Simulation summary

Si–Si bond breaking by F⁻ attack on SiF<sub>3</sub>-SiH<sub>2</sub>SiH<sub>3</sub> in water (cluster model for Si), 3 additional explicit water molecules, 1 M etchant, associative mechanism / r²SCAN-D4/SMD//B3LYP-D4 (remark: this method missed its lab check; the change with temperature is unreliable) / log10 of the Eyring rate per bond in s⁻¹ (80 °C, 1 mol/L of etchant): 3.4
the aqueous cleavage of the Si-N bond of SiF3-N(CH3)2 (a cluster model of SiCN) by HF with H3O⁺, 3 further explicit waters, etchant at 1 mol/L, its parts already together, associative path / PBE0-D3(BJ)/SMD//B3LYP-D4 (remark: this method missed its lab check; the change with temperature is unreliable; ωB97M-V's Si-N barriers are far below those from measured etch rates) / log10 of the Eyring rate per bond in s⁻¹ (80 °C, 1 mol/L of preassociated etchant): 1.9
the aqueous cleavage of the Ge-Ge bond of Ge(GeH3)2(OH)-GeH3 (a cluster model of germanium) by F⁻ with NH4⁺, 3 further explicit waters, etchant at 1 mol/L, its parts already together, direct path with no adduct / LC-ωPBE-D3(BJ)/SMD//B3LYP-D4 (remark: this method missed its lab check; the change with temperature is unreliable; ωB97M-V's barriers for Ge and SiGe are far above those from measured etch rates) / log10 of the Eyring rate per bond in s⁻¹ (80 °C, 1 mol/L of preassociated etchant): -9.8
aqueous cleavage of the Ti-N bond of Ti(OOH)(OH)2-NHTi(OH)3 (a cluster model of titanium nitride in peroxide) by HF with H3O⁺, reactants plus 3 explicit H2O, preformed etchant complex conc. 1 M, incoming group attaches to the metal first / PBE0-D3(BJ)/SMD//B3LYP-D4 (remark: this method missed its lab check; the change with temperature is unreliable; the metal has fewer neighbors than in many solids, so may react far more easily than its film; the metal may hold too few waters; ωB97M-V's barriers on metals are below measured ones; forms with a further bridge, which can be much lower, were left out) / log10 of the Eyring rate per bond in s⁻¹ (80 °C, 1 mol/L of preassociated etchant): 8.4
the aqueous cleavage of the Si-O bond of SiH3-OH by acid hydrolysis with H3O⁺, 3 further explicit waters, etchant at 1 mol/L, associative path / ωB97M-V/C-PCM//B3LYP-D4 (remark: this method missed its lab check; the change with temperature is unreliable; probably too high, as the hydronium must stay beside the bond) / log10 of the Eyring rate per bond in s⁻¹ (80 °C, 1 mol/L of etchant): 5.5 / log10 of the Eyring rate per bond in s⁻¹ (160 °C, 1 mol/L of etchant): 5.5
In-O bond-breaking reaction in wet etching of In silicate by aqueous HCl (cluster model In(OH)<sub>2</sub>(H<sub>2</sub>O)-OSi(OH)<sub>3</sub>), reactants plus 3 explicit H2O, preformed etchant complex conc. 1 M, incoming group attaches to the metal first / PBE0-D3(BJ)/SMD//B3LYP-D4 (remark: this method missed its lab check; the change with temperature is unreliable; the metal has fewer neighbors than in many solids, so may react far more easily than its film; the metal may hold too few waters; ωB97M-V's barriers on metals are below measured ones; forms with a further bridge, which can be much lower, were left out) / log10 of the Eyring rate per bond in s⁻¹ (80 °C, 1 mol/L of preassociated etchant): 9.3
Si-O bond cleavage of Si(OH)<sub>2</sub>F-OH by aqueous OH⁻, 3 additional explicit water molecules, 1 M etchant, associative mechanism / PBE0-D3(BJ)/SMD//B3LYP-D4 (remark: this method missed its lab check; the change with temperature is unreliable) / log10 of the Eyring rate per bond in s⁻¹ (80 °C, 1 mol/L of etchant): 4.9
silicon nitride wet-etch step in which water, aided by NH<sub>3</sub>, cleaves the Si-N bond of the model cluster Si(NH<sub>2</sub>)<sub>2</sub>F-N(SiH<sub>3</sub>)<sub>2</sub> in aqueous solution, 3 additional explicit water molecules, 1 M etchant, associative mechanism / r²SCAN-D4/SMD//B3LYP-D4 (remark: this method missed its lab check; the change with temperature is unreliable; probably overstates the barrier, as another protonated group would leave first; ωB97M-V's Si-N barriers are far below those from measured etch rates) / log10 of the Eyring rate per bond in s⁻¹ (80 °C, 1 mol/L of etchant): 3.0